DFT results

According to MACE-MPA-0 (machine-learned potential), V₂CrRu₉ intermetallic in P4/mmm (remark: without LO-TO splitting) has a maximum zone-center phonon frequency (no LO-TO splitting) of 193 cm^-1. At the PET-OMat-S (machine-learned potential) level, TiIrCuAl₅ intermetallic in P3m1 (remark: without LO-TO splitting) shows a maximum zone-center phonon frequency (no LO-TO splitting) of 389 cm^-1. At the MACE-MPA-0+D3(BJ) (machine-learned potential) level, Mg2PbO4 in C2/m (remark: without LO-TO splitting) shows a maximum zone-center phonon frequency (no LO-TO splitting) of 601 cm^-1. At the PET-OMat-S (machine-learned potential) level, Y₂Ag₂Cd₃ intermetallic in C2/m (remark: without LO-TO splitting) shows a maximum zone-center phonon frequency (no LO-TO splitting) of 155 cm^-1. At the HSE06 level, Ti₂Ni₄ZnAl intermetallic in P3̄m1 (remark: without LO-TO splitting) shows a maximum zone-center phonon frequency (no LO-TO splitting) of 382 cm^-1. At the PET-OMat-S (machine-learned potential) level, Co₅Ag₃ intermetallic in Pmm2 (remark: without LO-TO splitting) shows a maximum zone-center phonon frequency (no LO-TO splitting) of 248 cm^-1. At the PET-OMat-S (machine-learned potential) level, the barium gold copper arsenide Ba₂AuCuAs₂ in P6̄m2 (remark: without LO-TO splitting) shows a maximum zone-center phonon frequency (no LO-TO splitting) of 153 cm^-1. At the PBEsol level, Br1 I1 Na2 O8 in I4̄m2 (remark: without LO-TO splitting) shows a maximum zone-center phonon frequency (no LO-TO splitting) of 870 cm^-1. At the EAM (force field) level, Fe3Pd3Pt2Ni2 in Pm (remark: without LO-TO splitting) shows a maximum zone-center phonon frequency (no LO-TO splitting) of 285 cm^-1. According to SOGGA11, Nb₂MoIr intermetallic in Fm3̄m (remark: without LO-TO splitting) has a maximum zone-center phonon frequency (no LO-TO splitting) of 187 cm^-1. At the Tersoff (force field) level, Ge1 Si5 in P3̄m1 (+2% uniaxial strain along [0001], other dimensions held) (remark: without LO-TO splitting) shows a maximum zone-center phonon frequency (no LO-TO splitting) of 516 cm^-1. At the PET-OMAD-S (machine-learned potential) level, As4 Ga2 In3 N1 in Cm (remark: without LO-TO splitting) shows a maximum zone-center phonon frequency (no LO-TO splitting) of 532 cm^-1. At the PET-OMAD-S+D3(BJ) (machine-learned potential) level, F4 O2 Os1 in P6₁ (+1% biaxial strain in the (0001) plane) (remark: without LO-TO splitting) shows a maximum zone-center phonon frequency (no LO-TO splitting) of 1006 cm^-1. According to HSE06, Ta4Mo3 in P6/mmm (remark: without LO-TO splitting) has a maximum zone-center phonon frequency (no LO-TO splitting) of 316 cm^-1. At the PET-MAD-S 1.6 (machine-learned potential) level, F1 K2 N2 in C2/m (remark: without LO-TO splitting) shows a maximum zone-center phonon frequency (no LO-TO splitting) of 1948 cm^-1. At the HSE06+D3(BJ) level, C₂₈H₂₀N₂O₄ in C2/c (at 1.5 GPa) (remark: without LO-TO splitting) shows a maximum zone-center phonon frequency (no LO-TO splitting) of 3297 cm^-1. According to PBEsol, the sodium aluminum arsenide Na₂Al₂As₃ in P2₁/c (remark: without LO-TO splitting) has a maximum zone-center phonon frequency (no LO-TO splitting) of 373 cm^-1. According to PBEsol, LuCuBi₂ intermetallic in P4/nmm (remark: without LO-TO splitting) has a maximum zone-center phonon frequency (no LO-TO splitting) of 143 cm^-1. At the HSE06 level, AlTi₄W₅ intermetallic in P4/mmm (remark: without LO-TO splitting) shows a maximum zone-center phonon frequency (no LO-TO splitting) of 357 cm^-1. At the SevenNet-l3i5 (machine-learned potential) level, NiV2Ge2 in C2/m (remark: without LO-TO splitting) shows a maximum zone-center phonon frequency (no LO-TO splitting) of 323 cm^-1. According to PET-MAD-S 1.6 (machine-learned potential), BeGePSb in Cc (remark: without LO-TO splitting) has a maximum zone-center phonon frequency (no LO-TO splitting) of 584 cm^-1. At the PBEsol level, IrPt₈ intermetallic in I4/mmm (remark: without LO-TO splitting) shows a maximum zone-center phonon frequency (no LO-TO splitting) of 173 cm^-1. At the MACE-MPA-0 (machine-learned potential) level, the vanadium chromium germanide V₆CrGe in Pm3̄ (remark: without LO-TO splitting) shows a maximum zone-center phonon frequency (no LO-TO splitting) of 181 cm^-1. At the SevenNet-0 (machine-learned potential) level, ZrMn₆GaPb₅ intermetallic in P6̄m2 (remark: not the ground state; without LO-TO splitting) shows a maximum zone-center phonon frequency (no LO-TO splitting) of 260 cm^-1.